Simulation summary

Crystal, Space group, System, Functional, Remark, Result
wurtzite aluminum nitride, -, "defect pair of a Ti substitutional on Al and a Be substitutional on Al (Ti(Al)–Be(Al)), charge 0, atom: N with 1 Ti at 1.88 Å, 2 Al at 1.89 Å and 1 Be at 1.93 Å, 1.9 Å from the defect", DFT (r2SCAN), -, ground-state partial charge on nitrogen from Bader analysis -2.05 e; Bader charge difference Δq of N (defective minus pristine crystal) 0.35 e
AlI3 surface species on the mixed Al–Sc termination of Al3Sc(111) with cyclopentadienyl (Cp) preadsorbed at an areal density of 3.0 nm⁻², -, 2.03 nm² surface supercell, rev-vdW-DF2, this method missed its lab check on clean surfaces; an adsorbed state may be short-lived; may include a further rebuilding of the surface, adsorption energy ΔE_ads (exothermic negative) -1.10 eV
MoP, P-6m2, "free-standing 1.13 nm thick (11-20) film, 7 atomic layers, with 5.6 O atoms/nm² adsorbed in an ordered layer on the top face, 300 K, current along [1-100]", RPBE on rescaled r2SCAN geometries, not checked against measurements; functionals differ widely on its moments, G_ball/W 3.46 G₀/nm; ballistic conductance per unit cross-sectional area 0.235 ×10¹⁵ S/m²; ballistic conductance per unit area normalised by its bulk value 0.394; fraction of bulk conductivity at the same constant scattering time 0.151
gaseous BMe(NEtMe), -, name: (ethylmethylamido)(methyl)boron, binary-encounter-Bethe (BEB) theory on G0W0 levels//ωB97X-D3(BJ), not checked against measurements, "electron-impact ionization rate constant (Maxwellian EEDF, Te = 2 eV) 6.8e-16 m³/s; electron-impact ionization rate constant (Maxwellian EEDF, Te = 3 eV) 4.2e-15 m³/s; electron-impact ionization rate constant (Maxwellian EEDF, Te = 5 eV) 2.4e-14 m³/s; electron-impact ionization rate constant (Maxwellian EEDF, Te = 10 eV) 1.2e-13 m³/s"
H_i in a-Sn-Zn-O (Sn:Zn = 1:2), -, -, HISS, "a learned potential made the glass; the activation energy is too high, to judge by measurements on In-Ga-Zn oxides", "standard deviation over samples of the long-range migration barrier from the deepest site, charge +1 0.29 eV"
h-BN, P63/mmc, "Si on B's site next to a vacancy of N, at the measured lattice, charge -2, atom: Si with 2 N at 1.93 to 1.96 Å and 3 B at 1.94 to 2.29 Å, part of the defect", DFT (r2SCAN), -, ground-state partial charge on silicon from Bader analysis 2.11 e
"loss of the cyclo-CCHCHCHCH ligand from Mo(cyclo-CCHCHCHCH)(CO)2(NO)* to the Mo(321) surface, leaving Mo(CO)2(NO)*", -, -, harmonic transition-state theory on RPBE//rev-vdW-DF2, "an adsorbate's ring lies on the surface, and has nearly left its metal", log10 of the rate constant of the forward reaction in s⁻¹ at 200 °C 1.5; log10 of the rate constant of the forward reaction in s⁻¹ at 300 °C 3.5; log10 of the rate constant of the forward reaction in s⁻¹ at 400 °C 5.0
unfunctionalized RuO2(110), -, "ordered monolayer of the phosphonic acid C12H27O3P (R-PO(OH)2 → RPO3H* + H*, R = dodecyl, H* on a surface anion), packing density 5.1 molecules/nm², 2 per supercell", r2SCAN+rVV10 on rev-vdW-DF2 geometries, "this kind of calculation missed its lab check; r2SCAN+rVV10's magnetism here may be an artefact; such changes were mostly too negative; not every molecule is bonded to the surface; protons moved, so the layer isn't quite the equation's product; without spin, though the layer may be magnetic", ΔΦ -0.57 eV
α-quartz SiO2, P3221, "Al on Si's site next to interstitial Cu, charge 0", DFT (r2SCAN), such values missed their lab check, O 1s binding energy shift relative to defect-free bulk in the initial-state approximation (single atom 3.3 Å from the defect centre) 1.25 eV; O 1s binding energy shift relative to defect-free bulk in the initial-state approximation (single atom 3.4 Å from the defect centre) 0.58 eV; Si 2p binding energy shift relative to defect-free bulk in the initial-state approximation (single atom 3.5 Å from the defect centre) -0.54 eV; O 1s binding energy shift relative to defect-free bulk in the initial-state approximation (single atom 3.5 Å from the defect centre) 0.06 eV; O 1s binding energy shift relative to defect-free bulk in the initial-state approximation (single atom 3.7 Å from the defect centre) 0.28 eV; Si 2p binding energy shift relative to defect-free bulk in the initial-state approximation (single atom 3.8 Å from the defect centre) -0.59 eV
reaction Hf(CH3O)(MeCp)2(CH2)* → Hf(CH3O)(MeCp)2* + CH2* on Si-terminated HfSi(210) (axes b < c < a), -, -, RPBE//rev-vdW-DF2, -, "intrinsic activation energy of the surface step, from the adsorbed reactant 1.10 eV"
CH2 adsorbed on Ru(0001) already carrying 9.8 CO adsorbates per square nanometre, -, 1.02 nm² surface supercell, RPBE//rev-vdW-DF2, the same calculation in rev-vdW-DF2 missed its lab check on clean surfaces, formation energy w.r.t. CH4(g) + H2(g) 1.38 eV; change in E_ads with respect to the pristine surface (positive = less strongly bound) 0.44 eV
monoclinic ZrO2, P21/c, "Mg on Zr's site next to Sc on Zr's site, charge -1, atom: Sc with 6 O at 2.08 to 2.26 Å, part of the defect", r2SCAN ΔSCF, "such values missed their lab check, which had only other elements", Sc 2p core-level binding energy shift relative to substitutional Sc on the Zr site in charge state -1 0.01 eV; Sc 2p initial-state CLS vs. Sc_Zr (q = -1) 0.03 eV; Sc 2p XPS shift due to final-state effects (referenced to scandium substituting for zirconium in the -1 charge state) -0.02 eV
diamond cubic Si, Fd-3m, "S on Si's site next to interstitial H, charge 0, spin 1/2, about C3v symmetry, nucleus: Si with 4 Si at 2.35 to 2.37 Å, 3.81 Å from the atom with the most spin, mean of 6 alike", r2SCAN on HSE06 geometries, the cell is far too small for this state; the isotropic part lacks core polarization, A_iso(²⁹Si) -22.1 MHz; anisotropic part b of the silicon-29 hyperfine interaction (where A∥ = a + 2b) -1.12 MHz
the gas-phase oxidative addition Ir(hfac)(CO)2 + SiH4 → IrH(SiH3)(hfac)(CO)2, -, hfac: hexafluoroacetylacetonate, ωB97M-V//ωB97X-D3(BJ), this method missed its lab check on activation energies, H(TS) − H(separated reactants) at 298 K on the singlet (S = 0) surface 49.1 kJ mol⁻¹
amorphous In-Ga-Zn oxide (In:Ga:Zn = 2:1:2), -, "In atom (with a share of the trapped electrons; neighbours O at 2.14, 2.15, 2.20 and 2.34 Å; nearest metal Ga at 2.69 Å; 1.87 Å from the defect) at an O vacancy with one H 3.2 Å away (charge -1; as H on metal; the missing O was bonded to 1 In, 1 Ga and 2 Zn; the metals nearest to the vacant site are Ga at 1.5 Å, In at 1.9 Å, Zn at 2.2 Å, In at 3.0 Å and In at 3.6 Å)", DFT (r2SCAN), "such values missed their lab check, which had only other elements; a learned potential made the glass; metals trap two of the electrons, and in HSE06 such forms are almost never as stable as charge +1", quadrupole coupling constant C_Q of ¹¹⁵In -257 MHz; EFG asymmetry parameter η 0.69
amorphous ternary oxide containing indium and zinc in a mole ratio of 2 to 1, -, "O atom (bonded to 4 In; 2.95 Å from the defect) at interstitial H (charge -1; as H on metal; nearest metals In at 1.8 Å, In at 1.9 Å, Zn at 2.6 Å, In at 3.2 Å and Zn at 3.5 Å)", DFT (r2SCAN), "not checked against measurements; a learned potential made the glass; usually not the lowest form at this charge; without the cell's charged background, about 0.2 eV higher per unit of positive charge; with the core hole its sign may differ", "initial-state O 1s core-level binding energy shift relative to the O average in the defect-free film 0.09 eV; O 1s binding energy shift in the initial-state approximation, relative to the same atom without the defect -0.05 eV"
F_i in a-Ga-Zn-O (Ga:Zn = 2:1), -, "at a site where it rests at charge -1 as a fluoride ion, with F bonded to Zn at 2.05 Å, Zn at 2.09 Å, Zn at 2.29 Å, Zn at 2.33 Å, Fermi level at the conduction band minimum, against ½F2", HISS, a learned potential made the glass; not checked against measurements; one site in one model; includes a lasting rearrangement of the glass, defect formation energy E^f[X^q] for q = -1 -4.27 eV
SiClI2(ads) → SiI2(ads) + Cl(ads) on Si-terminated Mo5Si3(110), -, -, r2SCAN+rVV10//rev-vdW-DF2, the same calculation in rev-vdW-DF2 missed its lab check, "intrinsic activation energy of the surface step, from the adsorbed reactant 0.44 eV"
"In-Ga-Zn oxide (amorphous, 3:1:2 metal atomic ratio)", -, "Ga atom (bonded to 4 O; 2.84 Å from the defect) at interstitial H (charge -1; as a hydroxyl; nearest metals Ga at 2.3 Å, Zn at 2.6 Å, In at 2.7 Å, Ga at 2.8 Å and In at 2.8 Å)", LAK on r2SCAN geometries, "such values missed their lab check; a learned potential made the glass; it may ionize in a larger cell; metals trap two of the electrons, and in HSE06 such forms are almost never as stable as charge +1", NQCC C_Q for Ga-71 17.8 MHz
As in place of one Ta atom 0.6 Å below the N-terminated ε-TaN(10-11) surface, -, As relaxes off the site, r2SCAN+rVV10 on rescaled rev-vdW-DF2 geometries, "the same calculation in rev-vdW-DF2 missed its lab check on pure metals; metastable, as the impurity lies lower away from the site; reference state: metastable, as a structure with a displaced host atom lies lower", ΔE_seg (this site minus the equivalent site at 3.7 Å depth) -4.62 eV
uncovered (111) face of platinum, -, "surface Pt atom (bonded to 9 Pt, and to C of the adsorbate; 0.1 Å above the adsorbate-free surface's top heavy atom; one of 2 alike) beside the adsorbed product of the step CoCp(CO)2 → Co(C5H5)(CO)* + CO*, at a coverage of 0.94/nm²", r2SCAN ΔSCF on r2SCAN+rVV10 geometries, "its lab check passed, but had no case like this; not fully relaxed in its magnetic state; the product may have lower forms", "Pt 4f7/2 core-level binding energy relative to EF (calibrated against one experimental peak) 71.56 eV; EB(Pt 4f7/2) − EB(substrate Pt 4f7/2) 0.50 eV; Pt 4f7/2 XPS shift due to initial-state effects, measured from the substrate's own peak 0.06 eV; final-state component of the Pt 4f7/2 CLS (referenced to the substrate line) 0.44 eV"
2H-phase MoTe2 (P63/mmc) with 2% Nb-for-Mo substitution (dopant concentration 2.6×10²⁰ cm⁻³), -, "neutral dopants periodically arranged in the layered bulk, cell fixed to the undoped r2SCAN+rVV10 one, spin-orbit interaction omitted", r2SCAN on r2SCAN+rVV10 geometries, the same calculation in HSE06 missed its lab check, calculated band gap change of the undoped host at the same hole concentration in a jellium background 0.003 eV
reaction SiH3N(CH3)2* → N(CH3)2* + SiH3* on Si-terminated MnP-type RhSi(011) (axes b < a < c) precovered with 3.8 CH2CHCH2 per nm², -, 1.58 nm² surface supercell, rev-vdW-DF2, "this method missed its lab check on clean surfaces' barriers; the layer has a lower arrangement that the search missed; the layer rearranges into a higher form than its reference, and a lower one may exist; only an estimate, as no saddle converged", "coverage-induced shift of the transition-state energy from its clean-surface value, both relative to the gas phase 0.52 eV"
β-Si3N4(0001) functionalized with NH2 at 6.0/nm² and NH at 6.0/nm², -, "gain peak (mostly the wag of CH2 bonded to two C) in the infrared difference spectrum (after less before, reacting groups only, field normal to the surface, 20 cm-1 line width) of the step N-H* + Ru(EtCp)(dmpd) → N-Ru(EtCp)* + Hdmpd (dmpd = 2,4-dimethylpentadienyl), 1.5 nm² supercell", r2SCAN+rVV10, such values missed their lab check in r2SCAN+rVV10; the product may have lower forms, ω_harm 1333 cm-1